{"compound": "Na2VO2", "space_group": "P-3m1", "method": "DFT (r2SCAN)", "calculated band gap [eV]": 0.00}